DFT results

Cd0.75Mg0.25Se/In0.125Al0.75Ga0.125As0.0625P0.0625Sb0.875 on GaSb(110)
functional: HSE06 + spin-orbit coupling
hole barrier from the first layer into the second: -1.46 eV
calculated first layer's gap: 1.81 eV
calculated second layer's gap: 1.37 eV

I4/mmm Ba4As2O(001) on Aea2 Si2CN4(100)
functional: r2SCAN+rVV10 with HSE06 band edges
valence offset (film less substrate): 2.85 eV
conduction offset (film less substrate): -1.79 eV

NiSb$_2$O$_6$ in #136
functional: DFT-r2SCAN
formation energy: -1.52 eV/atom

orthorhombic silver metagermanate (001) on a cubic strontium titanate (110) substrate
functional: r2SCAN+rVV10 with HSE06 band edges
valence offset (film less substrate): 0.594 eV
conduction offset (film less substrate): -1.50 eV

fcc silver (100) on a tetragonal AgLaOS (102) substrate
functional: r2SCAN+rVV10
shortest distance across: 2.28 Å
interface dipole: 0.304 eV

fcc silver (111) on a rhombohedral thallium antimony telluride (0001) substrate
functional: r2SCAN+rVV10
remark: this method failed a lab check: work of separation
work of separation: 0.613 J/m²

orthorhombic Cu$_3$Sn (001) on a rhombohedral antimony (0001) substrate, coincidence cell 2
functional: r2SCAN+rVV10
work of separation: 0.720 J/m²
shortest distance across: 2.60 Å
contact potential: 0.337 eV

cubic antiperovskite Ca$_3$PN (110) on a cubic indium phosphide (110) substrate
functional: r2SCAN+rVV10
work of separation: 0.874 J/m²
shortest distance across: 2.17 Å
interface dipole: -2.51 eV